Calculations on gaseous Pt(OAc)⁺ (singlet, cation of: (acetato)platinum) with ωB97X-D3(BJ) yield an energy of zero-point vibrations of 1.400 eV, a lowest harmonic wavenumber ν̃_min of 66 cm-1 and a highest normal-mode frequency (harmonic) of 3194 cm-1. With ωB97X-D3(BJ), we obtain for gaseous AlMe3(PH3) (name: trimethyl(phosphine)aluminium) an energy of zero-point vibrations of 3.639 eV. Calculations on gaseous TiCl(NH2)2⁻ (triplet, anion of: diamidochlorotitanium) with ωB97X-D3(BJ) (remark: a ground state's spin is unsure) yield an energy of zero-point vibrations of 1.306 eV, a lowest harmonic wavenumber ν̃_min of 70 cm-1 and a highest normal-mode frequency (harmonic) of 3646 cm-1. Calculations on gaseous GeCl2(NMe2) (name: dichloro(dimethylamido)germanium) with ωB97X-D3(BJ) yield an energy of zero-point vibrations of 2.325 eV. Calculations on gaseous Si(NEt2)⁻ (triplet, anion of: (diethylamido)silicon) with ωB97X-D3(BJ) (remark: a ground state's spin is unsure; more diffuse functions might bind the anion more) yield an energy of zero-point vibrations of 3.759 eV. With ωB97X-D3(BJ), we obtain for gaseous PtH⁻ (singlet, anion of: platinum monohydride) an energy of zero-point vibrations of 0.145 eV and a harmonic wavenumber (ω_e) of 2339 cm-1. With ωB97X-D3(BJ), we obtain for gaseous SbFCl2⁻ (doublet, anion of: dichlorofluoroantimony) an energy of zero-point vibrations of 0.086 eV. Calculations on gaseous TiOF2 (name: difluorooxotitanium) with ωB97X-D3(BJ) yield an energy of zero-point vibrations of 0.194 eV. Calculations on gaseous SbFBr⁻ (singlet, anion of: bromofluoroantimony) with ωB97X-D3(BJ) (remark: a ground state's spin is unsure) yield an energy of zero-point vibrations of 0.054 eV. Calculations on gaseous MoO2(OEt) (name: ethoxodioxomolybdenum) with ωB97X-D3(BJ) yield an energy of zero-point vibrations of 2.094 eV. With ωB97X-D3(BJ), we obtain for gaseous Ge(vinyl)3⁺ (singlet, cation of: trivinylgermanium) an energy of zero-point vibrations of 3.510 eV. Calculations on gaseous CHF2CF2CH2F⁻ (doublet, in loosely held pieces, anion of: 1,1,2,2,3-pentafluoropropane) with ωB97X-D3(BJ) (remark: the ion is at best metastable) yield an energy of zero-point vibrations of 1.608 eV. Calculations on gaseous Mo(allyl)(CO)⁺ (quintet, cation of: (allyl)(carbonyl)molybdenum) with ωB97X-D3(BJ) (remark: a ground state's spin is unsure) yield an energy of zero-point vibrations of 2.119 eV. Calculations on gaseous Ir(iPr-amd)⁺ (doublet, cation of: (N,N'-diisopropylacetamidinato)iridium) with ωB97X-D3(BJ) yield an energy of zero-point vibrations of 6.686 eV. Calculations on gaseous Zr(NEtMe)3⁺ (singlet, rearranged, cation of: tris(ethylmethylamido)zirconium) with ωB97X-D3(BJ) yield an energy of zero-point vibrations of 9.068 eV. With ωB97X-D3(BJ), we obtain for gaseous Ag(N2)⁻ (singlet, anion of: (dinitrogen)silver) an energy of zero-point vibrations of 0.160 eV. Calculations on gaseous TiCl2(OEt) (name: dichloro(ethoxo)titanium) with ωB97X-D3(BJ) yield an energy of zero-point vibrations of 1.994 eV. Calculations on gaseous RhCp(C2Me2)⁺ (doublet, cation of: (2-butyne)(cyclopentadienyl)rhodium) with ωB97X-D3(BJ) yield an energy of zero-point vibrations of 4.666 eV. Calculations on gaseous Al(OAc)3 (name: tris(acetato)aluminium) with ωB97X-D3(BJ) yield an energy of zero-point vibrations of 4.311 eV. With ωB97X-D3(BJ), we obtain for gaseous IrF5⁺ (quartet, cation of: iridium pentafluoride) an energy of zero-point vibrations of 0.334 eV, a lowest harmonic wavenumber ν̃_min of 135 cm-1 and a highest normal-mode frequency (harmonic) of 790 cm-1. Calculations on gaseous GaMe(OH)2 (name: dihydroxo(methyl)gallium) with ωB97X-D3(BJ) yield an energy of zero-point vibrations of 1.727 eV. With ωB97X-D3(BJ), we obtain for gaseous Sr(allyl) (name: (allyl)strontium) an energy of zero-point vibrations of 1.856 eV. Calculations on gaseous LaS⁻ (singlet, anion of: lanthanum monosulfide) with ωB97X-D3(BJ) yield an energy of zero-point vibrations of 0.028 eV and a harmonic wavenumber (ω_e) of 451 cm-1. With ωB97X-D3(BJ), we obtain for gaseous WSCl3 (name: trichlorosulfidotungsten) an energy of zero-point vibrations of 0.148 eV, a lowest harmonic wavenumber ν̃_min of 74 cm-1 and a highest normal-mode frequency (harmonic) of 603 cm-1. Calculations on gaseous ScCl3(AsH3)⁺ (doublet, cation of: (arsine)trichloroscandium) with ωB97X-D3(BJ) yield an energy of zero-point vibrations of 0.798 eV, a lowest harmonic wavenumber ν̃_min of 42 cm-1 and a highest normal-mode frequency (harmonic) of 2401 cm-1. Calculations on gaseous tBuCHO⁺ (doublet, cation of: 2,2-dimethylpropanal) with ωB97X-D3(BJ) yield an energy of zero-point vibrations of 3.757 eV. With ωB97X-D3(BJ), we obtain for gaseous Mo(CO)3(NH3)⁺ (doublet, cation of: amminetricarbonylmolybdenum) an energy of zero-point vibrations of 1.729 eV. With ωB97X-D3(BJ), we obtain for gaseous SiPh(OMe) (name: methoxo(phenyl)silicon) an energy of zero-point vibrations of 3.669 eV. With ωB97X-D3(BJ), we obtain for gaseous WO(NH2)2 (name: diamidooxotungsten) an energy of zero-point vibrations of 1.471 eV, a lowest harmonic wavenumber ν̃_min of 160 cm-1 and a highest normal-mode frequency (harmonic) of 3676 cm-1. Calculations on gaseous GeF(OH)2 (name: fluorodihydroxogermanium) with ωB97X-D3(BJ) yield an energy of zero-point vibrations of 0.789 eV, a lowest harmonic wavenumber ν̃_min of 69 cm-1 and a highest normal-mode frequency (harmonic) of 3884 cm-1. With ωB97X-D3(BJ), we obtain for gaseous GaMe3(SMe2)⁻ (doublet, in loosely held pieces, anion of: (dimethyl sulfide)trimethylgallium) an energy of zero-point vibrations of 4.796 eV. Calculations on gaseous PhPO3H2 (name: phenylphosphonic acid) with ωB97X-D3(BJ) yield an energy of zero-point vibrations of 3.450 eV.